Computed values

* vacancy (CN = 4 site) neighboring Ti and Sc (HfO2 host, Δμ(O) = −4.15 eV): VASP (PBEsol, Makov-Payne) trap depth Et for the first electron 1.38 eV, relaxation energy E_rel of the first electron 0.911 eV